Computed values

Compound & Symmetry & System & Method & Remark & Result \\
\hline
(100)-oriented tetragonal CePdAl$_3$ surface & - & 10.6 Å thick film & MS-PBEl & - & density of states N(E) averaged over approximately E$_F$ ± 0.2 eV 1.513 states/eV per atom \\
(001)-oriented BiF$_2$Cl surface & Cmcm & 7.2 Å thick film & DFT (r2SCAN) & - & electron affinity 4.41 eV \\
V$_3$AsN & Cmcm & - & hybrid DFT (HSE06) & - & density of states N(E) averaged over approximately E$_F$ ± 0.2 eV 0.473 states/eV per atom \\
CdCoC$_2$O$_6$ & R-3 & neutral cobalt-site vacancy (V$_{\mathrm{Co}}$), 40 atoms per supercell & DFT (PBEsol) & - & net magnetic moment of the simulation cell (spin only) 7 μB; largest atomic spin magnetic moment 2.755 μB \\
(010)-oriented InAl$_2$P$_2$As surface & Cm & 10.0 Å thick film & DFT (PBEsol) & - & E$_{surf}$ 0.82 J m-2 \\
K2NaCrF6 & Fm-3m & (110) surface, 5.8 Å film & r²SCAN+rVV10 & - & net magnetic moment μ 0.30 Bohr magnetons per atom \\
ScInGa$_2$N$_4$ & C2/m & - & DFT (r2SCAN) & - & unit-cell parameter a 10.31 Å; length of lattice vector b 3.134 Å; cell parameter along the c axis 5.372 Å; D$_{calc}$ 6.902 g/cc; mean nearest-neighbour (NN) spacing 2.160 Å; lattice angle β of the conventional cell 100.0 ° \\
LaCu$_4$P$_3$ & P4/mmm & arsenic replacing phosphorus (As$_{\mathrm{P}}$) (4-fold site), 1 of 12 replaced & r²SCAN+D4 & - & density of states N(E) averaged over approximately E$_F$ ± 0.4 eV 0.338 states/eV per atom \\
BaCaAu$_2$As$_2$ & P-3m1 & - & MS1 & - & computed band-gap energy 0.00 eV \\
TaNbSi$_2$P$_2$ & P4mm & - & r²SCAN+SOC & - & density of states N(E) averaged over approximately E$_F$ ± 0.4 eV 0.219 states/eV per atom \\
InAlAsSb & Pmn21 & neutral In vacancy, 32-atom cell & DFT (r2SCAN) & - & mean radial displacement of the defect's first coordination shell (positive outward) -0.223 Å; maximum displacement of a host atom from its unrelaxed position 0.294 Å \\
Mg$_2$HgHf$_3$Ti$_3$Ag$_3$ & Cmm2 & - & MACE-MPA-0 (machine-learned potential) & - & cell volume per atom 19.6 Å3/atom \\
Sc2PdAg & Fm-3m & (110) surface, 7.0 Å film & vdW-DF3-opt2 & doubtful: it includes the strain energy of another functional's geometry & E$_{surf}$ 1.34 J m-2 \\
digallium trisulfide (Ga$_2$S$_3$) & - & sheet & SG4 & - & electron affinity 4.54 eV \\
Zr2VCo2Cu & C2/m & - & hybrid DFT (HSE06) & - & computed band-gap energy 0.00 eV \\
Y$_6$Sb$_5$Se & C2/m & silicon replacing antimony (Si$_{\mathrm{Sb}}$) (site 2 of 3), 1 of 15 replaced & SOGGA11 & doubtful: it includes the strain energy of another functional's geometry & substitutional energy 1.09 eV \\
(100)-oriented InAl$_4$Sb$_5$ surface & I-4m2 & 4.4 Å thick film & DFT (PBEsol) & - & computed direct gap E$_g$,dir 1.035 eV \\
Ba$_4$AgZn & P4/mmm & - & optB88-vdW & - & density of states N(E) averaged over approximately E$_F$ ± 0.4 eV 1.070 states/eV per atom \\
MgZn$_3$C$_4$N$_8$ & C2 & - & hybrid DFT (HSE06) & - & cell volume per atom 13.6 Å3/atom \\
(001)-oriented rock-salt strontium monosulfide surface & Fm-3m & 12.0 Å thick film & AM05 & - & IP 4.18 eV \\
Sn$_2$Sb$_2$Se$_5$ & P-3m1 & neutral selenium-on-antimony antisite defect (Se$_{\mathrm{Sb}}$), 36-atom cell, μ$_i$ = μ$_i$(pure element) & hybrid DFT (HSE06) & doubtful: it includes the strain energy of another functional's geometry & defect formation energy 1.20 eV \\
CrTiHfN3 & P3m1 & (11-20) surface, 4.6 Å film & hybrid DFT (HSE06) & not the ground state; doubtful: it includes the strain energy of another functional's geometry & E$_{surf}$ 2.73 J m-2 \\
Hf$_3$TiS$_3$Se$_5$ & Pm & - & r²SCAN+rVV10 & doubtful & electron effective mass m* 0.57 m0 \\
CuAgIn$_2$Sb$_2$S$_8$ & Imm2 & - & DFT (r2SCAN) & - & E$_f$ -0.44 eV per atom \\